First-principles data

Ti2CoNiSi2 [Pmc21]
functional: DFT-r2SCAN
volume: 12.9 Å³ per atom

CrPd2Au6(010) slab [C2/m, monoclinic], thickness t = 6.0 Å
functional: DFT-r2SCAN
remark: not the ground state
mean nearest-neighbour (NN) spacing: 2.774 angstrom
vertical distance between the film's topmost and bottommost nuclei: 4.074 angstrom
separation of the closest pair of atoms: 2.665 angstrom

TiV2Ir [F-43m, cubic], Cr_V center (next to 4 Ti and 4 V), 1 of 16 replaced
functional: DFT-PBEsol
energy of substitution: 0.08 eV

PbSnS2(010) slab [C2/m, monoclinic], thickness t = 4.1 Å
functional: DFT-HSE06
electron affinity χ: 3.06 eV

Cu3PSe4 [P-43m], As substituting for Se, 1 in 16
functional: OFR2
average DOS within approximately ±0.4 eV of the Fermi level: 0.410 states/eV per atom

InAlS2 [Ima2], (010) surface, 4.5 Å film
functional: DFT-r2SCAN
surface formation energy: 0.51 J m-2

Ta2NbWS8 [P3m1, trigonal]
functional: DFT-HSE06
average DOS within approximately ±0.4 eV of the Fermi level: 0.439 states/eV per atom

LaIr2Ge2 [P4/nmm, tetragonal]
functional: DFT-r2SCAN
cell length a: 4.289 angstrom
lattice constant c: 10.17 angstrom
crystal density: 11.87 g/cc
mean nearest-neighbour (NN) spacing: 2.646 angstrom
separation of the closest pair of atoms: 2.477 angstrom
observed: a = 4.273, c = 10.134 Å (CaBe2Ge2 type)